DFT results

formula  space group  case  method  remark  result
reaction Ir(C2H4)2Cp(g) + 3/2 Al(CH3)2Cl(g) → IrAl(s) + 1/2 AlCl3(g) + CpH(g) + 2 C2H4(g) + 3/2 C2H2(g) + 5/2 H2(g)  -  -  r2SCAN+rVV10//rev-vdW-DF2  this method missed its lab check, putting depositions too far uphill  electronic reaction energy 3.49 eV; reaction free energy with each gas at 1 bar (200 °C) -0.12 eV; reaction free energy with each gas at 1 bar (300 °C) -0.74 eV; reaction free energy with each gas at 1 bar (400 °C) -1.36 eV
amorphous SiOC (9 at.% C, no H, modeled as Si₄₂C₁₀O₆₄)  -  reaction Si-C + NH3 → Si-NH2 + H-C of one molecule with one Si-C bond, local environment of one typical 1.97 Å bond: 3 O and 1 C around the attacked Si, 4 Si around the leaving C, whose remaining bonds make 100°, 110° and 111° with that bond  transition-state theory on r2SCAN+rVV10  not checked against measurements; the glass is a bond-switching model; other bonds change too; rough, as the saddle's unstable mode wasn't resolved; no tunnelling or back reaction  log10 of the rate per bond in s⁻¹ (in equilibrium with the gas at 1 bar, 400 °C) -22.2; log10 of the rate per bond in s⁻¹ (in equilibrium with the gas at 1 bar, 900 °C) -11.0
bare α-quartz SiO2(0001), closed by siloxane bridges  -  band of the Si-O stretch of O bonded to Hf and Si (mixed with the motion of the slab's own bonds; one mode per cell) at the reacting site after the step HfCl4 → HfCl3* + Cl*, 1.4 nm² cell  r2SCAN+rVV10  not checked against measurements; the product may have lower forms  infrared intensity (per cell, field normal to the surface) 210 km/mol
Si dangling bond (backed by two Si and one O) with P in place of the Si near the interface of HfO2 on Si(001)  -  bottom interface Si(001)/HfO₂, no. 2, 0.6 Å on the Si side  TASK  one site in one model; shallow levels aren't counted  stable charge across the gap of Si 0.00 e
F⁻-mediated aqueous Si–N bond hydrolysis in the SiF₃-NHSiH₃ cluster model of SiN_x  -  associative attack at 1 molar etchant, with 3 more water molecules included explicitly  PBE0-D3(BJ)/SMD//B3LYP-D4  this method missed its lab check; the change with temperature is unreliable; another path, with a much lower barrier, may be taken instead; ωB97M-V's Si-N barriers are far below those from measured etch rates  log10 of the Eyring rate per bond in s⁻¹ (80 °C, 1 mol/L of etchant) 2.9
Al₈Mo₃  C2/m, #12  0.2 at.% Mo-rich, unit cell with β = 101°  r2SCAN + dilute-defect thermodynamics  this method missed its lab check on diffusion in compounds; a lower path may exist; uses lower magnetic states in which it wasn't relaxed  effective activation energy at 300 °C of diffusion by the Mo vacancy, formation plus migration (along a) 7.79 eV; effective activation energy at 300 °C of diffusion by the Al antisite-vacancy pair, formation plus migration (along a) 12.61 eV; effective activation energy at 300 °C of diffusion by the divacancy, formation plus migration (along a) 7.77 eV
substitutional Cl on the Te site in freestanding 2H-WTe₂ monolayer  -  -  r2SCAN+rVV10  -  most stable charge with Fermi level in mid gap 1 e
diamond cubic Si  Fd-3m  Re on Si's site, charge 0, spin 1/2, about D2d symmetry, nucleus: Si with 4 Si at 2.35 to 2.36 Å, 4.52 Å from the atom with the most spin, mean of 4 alike  DFT-HSE06  a mean over unlike nuclei or directions; the isotropic part lacks core polarization  principal ²⁹Si hyperfine value (smallest in size) 0.72 MHz; principal ²⁹Si hyperfine value (middle in size) 1.07 MHz; principal ²⁹Si hyperfine value (largest in size) 1.27 MHz
gas-phase dissociation i-C3F7OCH3⁻ (in loosely held pieces) → i-C3F7⁻ + OCH3  -  parent molecule: heptafluoroisopropyl methyl ether  ωB97M-V//ωB97X-D3(BJ)  not checked against measurements  dissociation energy at 0 K 1.97 eV
aqueous half-reaction [Ce(H2O)9]⁴⁺ + e⁻ ⇌ [Ce(H2O)8]³⁺ + H2O  -  -  ωB97M-V/C-PCM//B3LYP-D4 with no outer waters and a literature proton hydration energy  the same calculation in ωB97M-V/SMD missed its lab check  standard reduction potential vs SHE 3.53 V
Ag in place of one Al atom in the top plane of the Al/Sc-terminated Al3Sc(111) surface  -  -  rev-vdW-DF2  -  height of Ag above the clean surface's top atoms -0.23 Å; displacement of Ag from the lattice site 0.23 Å; distance from Ag to the nearest Al 2.84 Å; distance from Ag to the nearest Sc 2.92 Å; Bader charge of Ag -1.00 e; largest displacement of a host atom 0.08 Å
a free-standing (011) film of 8 cation layers cut from polar orthorhombic (Pca21) HfO2  -  polar axis c, with 2 × (F⁻ added on the positive face and O replaced by F on the negative face) per 37 Å² cell  r2SCAN+rVV10  not checked against measurements; it may have no barrier to the lower form; only metastable  mean cation Bader charge in cation layer 7 (counted from the polarization's positive face) 2.67 e; mean cation Bader charge in cation layer 8 (counted from the polarization's positive face) 2.60 e
amorphous 1:3:2 indium-gallium-zinc oxide  -  O atom (bonded to 1 In, 1 Ga and 1 Zn at 1.84 to 2.13 Å), no defects, quench #1  DFT-r2SCAN  such values missed their lab check; a learned potential made the glass  quadrupole coupling C_Q of ¹⁷O 3.40 MHz; field-gradient asymmetry η 0.85
(110) face of rutile TiO₂ without adsorbates  -  etch step *OH + *OH → *O + H2O(g) (H2O forming from OH and a neighbouring OH; once the site has reacted with 2 HBr), lateral cell area of 1.15 nm²  HSE06-D3(BJ)//r2SCAN+rVV10  not checked against measurements; sensitive to the slab's thickness; the initial surface may have a lower form  activation barrier 1.57 eV; reverse barrier (from the adsorbed products) 0.99 eV
elementary step HCN* → CH* + N* on the Si-terminated (011) surface of PtSi (axes b < a < c)  -  -  harmonic transition-state theory on RPBE//rev-vdW-DF2  the surface itself rearranges; a lower minimum than the products' lies just after the saddle; a much lower path may exist  log10 of the backward rate constant in s⁻¹ (300 °C, per site at unit coverages) 8.0
LuCoGe2  Cmcm  r2SCAN structure, axes a < c < b  PBEsol + Boltzmann transport with a constant mean free path  not checked against measurements  transverse orbital magnetoresistance Δρ/ρ (averaged over three axes, with field times mean free path at 100 T nm) 1.6 %; transverse orbital magnetoresistance Δρ/ρ (averaged over three axes, with field times mean free path at 1000 T nm) 41 %; longitudinal orbital magnetoresistance Δρ/ρ (averaged over three axes, with field times mean free path at 100 T nm) 0.86 %; longitudinal orbital magnetoresistance Δρ/ρ (averaged over three axes, with field times mean free path at 1000 T nm) 18 %
a-Si₄O₅N₂  -  reaction Si-N + H2O → Si-OH + H-N of one molecule with one Si-N bond, attack at Si bearing 2 O and 2 N, one 1.73 Å bond chosen as representative, leaving N attached to 3 Si with its other bonds 107° and 129° from it  transition-state theory on r2SCAN+rVV10  not checked against measurements; a learned potential made the glass; other bonds change too; may be several orders of magnitude too high; includes the molecule's move from another atom, where it may react more easily; the attacked bond doesn't fully break; no tunnelling or back reaction  log10 of the rate constant in s⁻¹ (once the molecule is beside the bond, 25 °C) -17.0
atomic Sc adsorbed on Sc/Si-terminated ScSi(010) (axes c < a < b)  -  -  optB88-vdW//rev-vdW-DF2  the same calculation in rev-vdW-DF2 missed its lab check; the program warned about an electronic state  formation energy (against Sc(s)) 1.35 eV
amorphous In₂O₃  -  O atom (bonded to 3 In; 3.51 Å from the defect) at an O vacancy holding one H (charge -1; as H on metal; the missing O was bonded to 3 In; nearest metals In at 2.1 Å, In at 2.4 Å, In at 2.5 Å, In at 3.2 Å and In at 3.6 Å)  DFT-r2SCAN  such values missed their lab check; a learned potential made the glass; it may ionize in a larger cell; metals trap two of the electrons, and in HSE06 such forms are almost never as stable as charge +1; includes a lasting rearrangement of the glass  quadrupole coupling C_Q of ¹⁷O 4.61 MHz; field-gradient asymmetry η 0.52
S/Mo(100) with 15.2 S atoms nm⁻² adsorbed on the originally clean surface  -  reaction S(g) → S(surface), lateral cell area of 0.79 nm²  rev-vdW-DF2//r2SCAN+rVV10  r2SCAN+rVV10 missed its lab check; a rebuilt layer, which a real surface needn't reach; r2SCAN+rVV10's magnetism here may be an artefact  mean reaction energy (from zero up to this coverage) -5.36 eV
Sn-N cleavage by aqueous OH⁻ etchant on surface-oxidized Sn nitride (surface cluster model Sn(OH)₃-NHSn(OH)₃)  -  with 3 extra water molecules treated explicitly, 1 mol L⁻¹ etchant, via hydrolysis  ωB97M-V/SMD//B3LYP-D4  this method missed its lab check; includes the metal's uptake of water; the metal may hold too few waters; forms with a further bridge, which can be much lower, were left out  Gibbs energy of the reactant complex relative to the separated reactants (25 °C) -139.1 kJ/mol; Gibbs energy of the transition state relative to the separated reactants (Sn-N breaks, 25 °C) -85.2 kJ/mol; Gibbs energy of the product complex relative to the separated reactants (25 °C) -136.2 kJ/mol
the gas-phase dissociation TiCl3(OH) → TiCl3 + OH  -  -  ωB97M-V//ωB97X-D3(BJ)  not checked against measurements; unsure, as CCSD(T) disagrees  bond dissociation energy at 0 K 4.19 eV
thermal ALD of Rh on Rh(111) from RhH(CO)4, then HI, then H2  -  doses: 10 Pa for 2 s then 100 Pa for 10 s then 100 Pa for 10 s, with 5 s purges  a mean-field microkinetic model on rev-vdW-DF2 (worse than guessing on published processes)  this model missed its lab check; the model has no sink for the precursor's carbon, so any that stays limits growth; no sign that the precursor is stable; the precursor may go on decomposing, so the real window may end far lower; the film may be impure; by-products leave only because the model's crowding weakens their binding  highest temperature of the ALD window (scanned from 50 to 400 °C) 50 °C
adsorbed CH₃CH(CH₃)CH₃ on Ru(101̄1)  -  -  optB88-vdW//rev-vdW-DF2  the same calculation in rev-vdW-DF2 missed its lab check on binding energies  harmonic free energy of adsorption at 10 Pa (200 °C) 0.43 eV; harmonic free energy of adsorption at 10 Pa (300 °C) 0.66 eV; harmonic free energy of adsorption at 10 Pa (400 °C) 0.87 eV
amorphous InGaZnO4  -  O atom (neighbours Ga at 1.87 Å (which has 4 O), Ga at 1.92 Å (4 O), In at 2.11 Å (5 O); 2.56 Å from the defect) at an O vacancy (charge +2; the missing O was bonded to 2 In and 2 Ga; nearest metals Ga at 2.2 Å, In at 2.3 Å, Ga at 2.3 Å, In at 2.7 Å and Zn at 3.0 Å)  LAK on r2SCAN geometries  such values missed their lab check; a learned potential made the glass; includes a lasting rearrangement of the glass  quadrupole coupling C_Q of ¹⁷O 6.18 MHz; field-gradient asymmetry η 0.33
the (133) twin boundary in C54 TiSi2  -  with a the shortest axis and c the longest  RPBE  not checked against measurements  work of separation 3.04 J/m²
m-phase Hf₀.₅Zr₀.₅O₂ (P21/c) containing indium at 3.12% and tantalum at 3.12% of all cations  -  σ = 0, single SQS configuration, Hf₁₅Zr₁₅InTaO₆₄  DFT-HSE06  not checked against measurements  shortest edge of the pseudocubic cell 5.136 Å; middle edge of the pseudocubic cell 5.181 Å; longest edge of the pseudocubic cell 5.313 Å
SnF₂⁺ + O + 2e⁻ channel in electron ionization of gaseous SnOF₂  -  -  B2GP-PLYP-D3(BJ)//ωB97X-D3(BJ)  not checked against measurements  thermochemical threshold energy at 0 K 13.01 eV
clean Si0.5Ge0.5(001)-2×1  -  band of the Si-H stretch of SiH bonded to two Ge and Si (one mode per cell) at the reacting site after the step SiH4(g) → SiH3* + H* (at the two atoms of one dimer (bare Si and bare Si)), lateral cell size 2.5 nm²  DFT-PBEsol  the product may have lower forms  mean length of the stretching bonds 1.508 Å
W on Ni's site in amorphous Ni50Ta50  -  mean over sites  DFT-r2SCAN  not checked against measurements; a learned potential made the glass; only 1 site gave a value; sites were chosen for an easy hop of the host's atom  barrier to hop into a neighbouring Ni vacancy 2.53 eV
amorphous 2:1:3 indium-gallium-zinc oxide  -  Zn atom (bonded to 4 O at 1.97 to 2.02 Å), no defects, quench #1  HSE06 on r2SCAN geometries  such values missed their lab check; a learned potential made the glass  quadrupole coupling C_Q of ⁶⁷Zn 21.4 MHz
Mo(CO)₃* → Mo(CO)₂* + CO* on Si-terminated tetragonal MoSi₂(112)  -  -  harmonic transition-state theory on r2SCAN+rVV10//rev-vdW-DF2  the same calculation in rev-vdW-DF2 missed its lab check on barriers  log10 of the forward rate constant in s⁻¹ (200 °C) 4.5; log10 of the forward rate constant in s⁻¹ (300 °C) 5.9; log10 of the forward rate constant in s⁻¹ (400 °C) 6.9; log10 of the backward rate constant in s⁻¹ (300 °C, per site at unit coverages) 11.0